DFT results

We ran r²SCAN ΔSCF on r²SCAN+rVV10 geometries on an O atom (in a molecule with no bond to the surface; bonded to C; one of 6 alike) of intact adsorbed dicobalt hexacarbonyl tert-butylacetylene on amorphous SiO2 with 4.1 OH groups/nm² (θ = 0.69 nm⁻²) (remark: not checked against measurements; one small patch, and a learned potential made the glass; the surface is metastable, as it has a lower form) and found that its core-level O 1s binding-energy shift (relative to O bonded to C in gaseous CCTBA) is -0.55 eV, its initial-state part of the O 1s shift (relative to O bonded to C in gaseous CCTBA) is 0.04 eV and its final-state (screening) part of the O 1s shift (relative to O bonded to C in gaseous CCTBA) is -0.59 eV.

We ran HSE06 ΔSCF on r²SCAN+rVV10 geometries on an O atom (in OH; bonded to H, and to Si of the surface; donating an H bond to N) of reacted atomic O (turned into OH (with H from the slab, on Si)) on β-Si3N4(0001) with 6.0 Si-H and 6.0 NH per nm² (θ = 0.67 nm⁻²) (remark: not checked against measurements; other products may be lower) and found that its ΔBE(O 1s) vs. gas-phase H2O (reference O bonded to 2 H) is -3.47 eV.

We ran HSE06 ΔSCF on r²SCAN geometries on an O atom (neighbours Ga at 1.82 Å (which has 3 O), Zn at 1.89 Å (4 O), Zn at 1.94 Å (4 O); 2.87 Å from the defect) at interstitial H (charge -1; as H on metal; nearest metals Ga at 1.6 Å, Zn at 3.1 Å, Zn at 3.2 Å, Ga at 3.2 Å and Zn at 3.3 Å) in low-density non-crystalline InGaZnO4 (mass density 5.24 g/cm³) (remark: not checked against measurements; a learned potential made the glass; usually not the lowest form at this charge; without the cell's charged background, about 0.2 eV higher per unit of positive charge) and found that its O 1s core-level shift (CLS) from the mean O binding energy in the pristine film is -0.69 eV.

We ran r²SCAN ΔSCF on HSE06 geometries on an O atom (bonded to 2 Si at 1.62 to 1.64 Å with an angle of 142°; 0.2 Å into the amorphous HfO2 from the SiO2/HfO2 interface nearest the channel's lower face) in a stack of HfO2/SiO2 on Si(001) (model 2) (remark: atoms' shifts narrowly missed their lab check; one small model of the interface; includes this model's interface dipole) and found that its O 1s binding energy shift with respect to the average peak position within the amorphous SiO2 on the upper surface of the channel is -0.37 eV.

We ran HSE06 ΔSCF on r²SCAN geometries on an O atom (neighbours In at 2.06 Å (which has 5 O), In at 2.07 Å (5 O), In at 2.09 Å (5 O); 2.73 Å from the defect) at interstitial H (charge -1; as H on metal; nearest metals Zn at 1.6 Å, In at 2.3 Å, In at 2.6 Å, Ga at 3.4 Å and In at 3.6 Å) in amorphous In-Ga-Zn-O (In:Ga:Zn = 2:2:1) (remark: not checked against measurements; a learned potential made the glass; usually not the lowest form at this charge; without the cell's charged background, about 0.2 eV higher per unit of positive charge) and found that its O 1s core-level shift (CLS) from the mean O binding energy in the pristine film is -0.23 eV.

We ran r²SCAN ΔSCF on r²SCAN+rVV10 geometries on an O atom (in C5MoO5; bonded to C; O-C 1.15 Å) of the adsorbed product of the step Mo(CO)6 → Mo(CO)5* + CO on hydroxylated monoclinic HfO2(-111), with 2.3 terminal OH and 2.3 bridging OH per nm² (coverage 0.76 per nm²) (remark: not checked against measurements; the product may have lower forms) and found that its core-level O 1s binding-energy shift (relative to O bonded to C in gaseous hexacarbonylmolybdenum) is -2.00 eV, its initial-state part of the O 1s shift (relative to O bonded to C in gaseous hexacarbonylmolybdenum) is -1.04 eV and its final-state (screening) part of the O 1s shift (relative to O bonded to C in gaseous hexacarbonylmolybdenum) is -0.96 eV.

When an O atom (neighbours Ga at 1.80 Å (which has 4 O), In at 2.05 Å (6 O), In at 2.16 Å (6 O); 2.2 Å from the defect) at an O vacancy (charge +2; the missing O was bonded to 1 In and 2 Ga; nearest metals Ga at 2.3 Å, In at 2.5 Å, Ga at 2.6 Å, In at 3.1 Å and In at 3.6 Å) in amorphous In-Ga-Zn-O (In:Ga:Zn = 2:1:1) is calculated with HSE06 ΔSCF on r²SCAN geometries (remark: not checked against measurements; a learned potential made the glass; without the cell's charged background, about 0.2 eV higher per unit of positive charge), the O 1s core-level shift (CLS) from the mean O binding energy in the pristine film is -0.17 eV.

We ran PBEsol ΔSCF on r²SCAN+rVV10 geometries on an O atom (bonded to C, and to Al of the surface) of intact adsorbed HCOOH on clean α-Al2O3(0001) surface (θ = 0.73 nm⁻²) (remark: not checked against measurements; at best metastable, as a reacted form is lower; less sure, as electrons probably drifted into a level that the hole pulls down) and found that its chemical shift ΔE_b of the oxygen 1s binding energy relative to oxygen bonded to carbon in HCOOH vapour is 0.56 eV.

When O on the N site paired with a Si vacancy (ON–VSi) in sinoite (Si2N2O) (charge +1, atom: O with 2 Si at 1.63 to 1.65 Å, part of the defect) is calculated with HSE06 ΔSCF on r²SCAN geometries (remark: such values missed their lab check), the change in oxygen 1s binding energy from its perfect-crystal value is 0.86 eV.

We ran r²SCAN ΔSCF on an O atom (neighbours Ga at 1.80 Å (which has 4 O), Ga at 1.89 Å (5 O), Ga at 1.94 Å (3 O); 3.1 Å from the defect) at an O vacancy holding one H (charge -1; as H on metal; the missing O was bonded to 2 Ga and 2 Zn; nearest metals Ga at 1.5 Å, Ga at 1.6 Å, Zn at 1.9 Å, Zn at 2.4 Å and Zn at 2.9 Å) in amorphous GaZnO_x (Ga/Zn = 1/1) (remark: not checked against measurements; a learned potential made the glass; metals trap two of the electrons, and in HSE06 such forms are almost never as stable as charge +1; without the cell's charged background, about 0.2 eV higher per unit of positive charge) and found that its O 1s core-level shift (CLS) from the mean O binding energy in the pristine film is -0.68 eV.

We ran RPBE ΔSCF on r²SCAN+rVV10 geometries on an O atom (in C5H7CuO2; bonded to C and Cu) of the adsorbed product of the step Cu(acac)2 → Cu(acac)* + acac* on Ru(0001) (clean surface) (θ = 0.99 nm⁻²) (remark: not checked against measurements; the product may have lower forms) and found that its O 1s binding energy shift relative to O bonded to 2 H in gas-phase H2O, with the work function of the adsorbate-free surface added is -3.93 eV.

When B replacing Ge paired with O in an interstitial position (B_Ge–O_i) in zinc-blende SiGe (an ordered alloy, charge -1, atom: O with 1 B at 1.41 Å and 1 Si at 1.59 Å, part of the defect) is calculated with r²SCAN ΔSCF (remark: such values missed their lab check; one k-point can split like atoms by about 0.3 eV), the O 1s core-level binding energy shift relative to interstitial O in charge state 0 is 0.21 eV, the initial-state O 1s binding-energy shift with respect to the O interstitial with charge 0 is -0.01 eV and the core-hole screening contribution to the O 1s binding-energy shift with respect to the oxygen interstitial with charge 0 is 0.22 eV.

When an O atom (bonded to 1 Si at 1.61 Å, 1 Zn at 1.96 Å and 1 In at 2.31 Å; 0.1 Å into the amorphous SiO2 from the interface) in a stack of amorphous SiO2 on amorphous InGaZnO4 (model 2) is calculated with PBEsol ΔSCF on HSE06 geometries (remark: atoms' shifts narrowly missed their lab check; one small model of the interface; includes this model's interface dipole), the O 1s chemical shift from the average binding energy in the bulk-like region of the amorphous InGaZnO4 is 0.29 eV, the initial-state component of the oxygen 1s chemical shift from the mean peak position inside the amorphous InGaZnO4 is -0.50 eV and the final-state contribution to the O 1s core-level shift relative to the mean line inside the amorphous InGaZnO4 is 0.79 eV.

When an O atom (bonded to 2 Al at 1.75 to 1.77 Å with an angle of 110°; 4.8 Å into the amorphous Al2O3 from the interface) in a stack of amorphous HfO2/amorphous Al2O3 heterostructure is calculated with HSE06 ΔSCF (remark: atoms' shifts narrowly missed their lab check; one small model of the interface; the band offset between the layers probably has the wrong sign), the O 1s chemical shift from the average binding energy in the bulk-like region of the amorphous HfO2 is 0.33 eV.

When F replacing O paired with Si replacing In (FO–SiIn) in bixbyite In2O3 (Ia-3, #206) (charge +2, on the In site with 6 O at 2.13 to 2.23 Å, atom: O with 1 Si at 1.69 Å and 2 In at 2.32 to 2.49 Å, 1.7 Å from the defect) is calculated with r²SCAN ΔSCF (remark: such values missed their lab check), the change in oxygen 1s binding energy from its perfect-crystal value is 1.27 eV, the O 1s initial-state CLS vs. defect-free bulk is 0.90 eV and the ΔE_B(O 1s) due to final-state effects (vs. the pristine host) is 0.37 eV.

When an O atom (bonded to 2 Si at 1.64 to 1.71 Å with an angle of 134°; 2.8 Å from the defect's centre; 2.1 Å into the Si from the interface) at a regular Si-Si bond with added H (charge +1; 1.9 Å into the Si from the interface) in a stack of model structure 2 for the SiO2-on-Si(001) system is calculated with PBEsol ΔSCF on HSE06 geometries (remark: atoms' shifts narrowly missed their lab check; one small model of the interface; includes this model's interface dipole), the O 1s BE shift (reference: mean peak position inside the amorphous SiO2, defect absent) is -0.84 eV, the initial-state contribution to the O 1s core-level shift relative to the mean line position inside defect-free amorphous SiO2 is 0.89 eV and the O 1s final-state shift, referenced to the mean peak position in the interior of the pristine amorphous SiO2 is -1.73 eV.